crystal	symmetry	case	functional	remark	result
V_O containing one H in amorphous In_1Ga_3Zn_6O_x	-	-	HISS	a learned potential made the glass; not checked against measurements; leaves out levels buried in the valence band; some of its traps are shallow in r2SCAN, and may ionise in a larger cell	standard deviation over sites of the occupied Kohn-Sham defect level, charge -1 0.54 eV
amorphous Al<sub>2</sub>O<sub>3</sub> surface with an OH density of 7.2 nm⁻²	-	reaction [C6H5N]H* + AlMe3 → [C6H5N]AlMe2* + CH4 (AlMe3 = trimethylaluminium) at a full inhibitor layer of aniline (bound by aniline + OH* → C6H6N* + H2O; 4.5 per nm²), 1.11 nm² cell, gas at 10 Pa	transition-state theory on r²SCAN+rVV10	not checked against measurements; one patch of a glass that a learned potential made; the slab has a lower form; with estimated vibrations	log₁₀ of the net reaction rate per surface site (s⁻¹) at 150 °C, side reactions ignored -22.0; log₁₀ of the net reaction rate per surface site (s⁻¹) at 250 °C, side reactions ignored -18.5; log₁₀ of the net reaction rate per surface site (s⁻¹) at 350 °C, side reactions ignored -16.1
cubic Al	Fm-3m	defect pair of titanium and off-center sulfur, each replacing one aluminum atom,, 108-site supercell, 4.44 Å apart, on lattice sites 4.88 Å apart, sharing 2 host neighbours, S beside 5 Al	PBEsol on rescaled r²SCAN geometries	the same calculation in r2SCAN missed its lab check on indium's pairs in Cu and Ag; takes r2SCAN's k-mesh correction, which is too large for this functional; may include binding to the vacancy beside S; the interaction reaches far, so further shells and periodic images may matter	binding energy E<sub>b</sub> (positive values indicate an attractive interaction) 0.139 eV
the gas-phase ion-pair formation e⁻ + LaF3 → LaF2⁺ + F⁻ + e⁻	-	-	CCSD(T)//ωB97X-D3(BJ)	not checked against measurements	thermodynamic threshold (T = 0 K) 8.95 eV
a-InGaZnO (In:Ga:Zn = 5:1:6)	-	O atom (neighbours In at 2.06 Å (which has 4 O), Zn at 2.10 Å (4 O), In at 2.19 Å (6 O), In at 2.32 Å (5 O)), defect-free, quenched sample 4, 1 eV broadening, energy scale calibrated to ZnO's measured peak	r²SCAN with half a core hole	not checked against measurements; a learned potential made the glass	X-ray absorption cross-section σ at O K-edge peak 1 of 2 0.94 Mb; σ<sub>abs</sub> at O K-edge peak 2 of 2 0.98 Mb
Si-doped tetragonal Hf<sub>0.5</sub>Zr<sub>0.5</sub>O<sub>2</sub> (P42/nmc) with 6.25% of the cation sites substituted	-	clamped to the polar phase's (001) plane at -2% biaxial strain, in its own lowest orientation, one quasi-random Hf15Zr15Si2O64 cell	r²SCAN+rVV10	the tetragonal cell is distorted, and is tetragonal only on average	effective CN of O 3.0; average bond length of O 2.070 Å
rutile cell of 8 TiO<sub>2</sub> formula units in which hafnium replaces 1 of the titanium atoms	-	(110) film clamped to the lattice of MoO2, space group Cm, the ideal rutile cell's axes a ≤ b, single domain at 0 K and fixed strain	DFT (LDA)	the same calculation in r2SCAN+rVV10 missed its lab check; for one orientation of the dopants; the cell is polar, so this may be a frozen ferroelectric's response; undoped rutile TiO2 comes out much too soft	min. principal dielectric constant (static) 31.9; middle principal value of the diagonalised static permittivity tensor 67.3; static dielectric constant κ along the highest-permittivity principal axis 77.1
4H-SiC(0001), with one H on each top Si atom	-	reaction Si-H* + Ru(EtCp)2 → Si-Ru(EtCp)* + EtCpH (Ru(EtCp)2 = bis(ethylcyclopentadienyl)ruthenium), 0.98 nm² cell	rev-vdW-DF2//r²SCAN+rVV10	not checked against measurements; on the hexagonally stacked one of this polytype's two terraces; the gaseous product is hardly bound there	adsorbed-product state energy with respect to the isolated reactants 2.64 eV
reaction NbF<sub>5</sub>(g) + 13/4 SiH<sub>4</sub>(g) → NbSi<sub>2</sub>(s) + 5/4 SiF<sub>4</sub>(g) + 13/2 H<sub>2</sub>(g), per NbF<sub>5</sub> consumed	-	-	r²SCAN+rVV10//rev-vdW-DF2	this method missed its lab check, putting depositions too far uphill	electronic contribution to the reaction energy -3.97 eV; thermodynamic driving force as ΔG of reaction at 200 °C, each gas at 1 bar -5.62 eV; thermodynamic driving force as ΔG of reaction at 300 °C, each gas at 1 bar -5.93 eV; thermodynamic driving force as ΔG of reaction at 400 °C, each gas at 1 bar -6.25 eV
the intermediate in the aqueous cleavage of the Sn-O bond of Sn(OH)3-OIn(OH)2(H2O) (a cluster model of an oxide of In, Ga, Zn or Sn, such as IGZO or ITO) by HF	-	3 further explicit waters, etchant at 1 mol/L, a path on which the metal first binds the new group; at this point: with the bond whole and a new group other than water on the metal	ωB97M-V/SMD//B3LYP-D4	-	Wiberg bond order between the central Sn and the leaving O 0.42; intrinsic atomic orbital (IAO) charge on the Sn center 1.99 e; IAO charge q(O) of the leaving atom -0.88 e; Wiberg index of the Sn–F bond just formed 0.45
RuCp2 adsorbed on Ru(0001) precovered with 7.5 H per nm²	-	1.59 nm² cell	RPBE//rev-vdW-DF2	the same calculation in rev-vdW-DF2 missed its lab check on clean surfaces	adsorption energy (negative values indicate binding) 0.62 eV; adsorption energy relative to that on the clean surface (positive = destabilized) 0.12 eV
In-Ga-O in the amorphous phase (In:Ga at. ratio 3:1)	-	O atom (bonded to 3 In at 2.02 to 2.07 Å), defect-free, quenched sample 4	r²SCAN with semicore states	such values missed their lab check; a learned potential made the glass	electric quadrupole coupling constant C_Q of the O-17 nucleus 5.90 MHz
reaction cyclo[CH(SiCl2)CHCHCHCH]* → (Cp)* + SiCl2* on Ni/Si-terminated NiSi(010) (axes b < a < c)	-	-	harmonic transition-state theory on RPBE//rev-vdW-DF2	-	base-10 logarithm of the forward reaction rate constant in s⁻¹ at 200 °C 3.0; base-10 logarithm of the forward reaction rate constant in s⁻¹ at 300 °C 4.8; base-10 logarithm of the forward reaction rate constant in s⁻¹ at 400 °C 6.0; log10 of the reverse reaction rate per site in s⁻¹ at unit coverages and 300 °C 1.7
Si(001)-(2×1):H with rebonded SB steps	-	reaction H* + H* → H2(g) (recombinative desorption) at the two atoms of the upper terrace's last dimer (Ge-H and Ge-H), 4.73 nm² cell	transition-state theory on r²SCAN+rVV10	this method missed its lab check on barriers	log k (base 10, s⁻¹), 400 °C -1.2; log k (base 10, s⁻¹), 600 °C 2.2; log k (base 10, s⁻¹), 800 °C 4.4; log k (base 10, s⁻¹), 1000 °C 5.9
Al substituting for Mo in amorphous MoN	-	mean over sites	PBEsol on r²SCAN geometries	not checked against measurements; a learned potential made the glass	E<sub>sub</sub> (vs. bulk Al and bulk Mo) -0.05 eV
extra Li in BPSG doped at 3 B and 2 P per 14 Si	-	Fermi level at mid-gap	DFT (r2SCAN)	not checked against measurements; the glass is a bond-switching model	ground-state charge state 1 e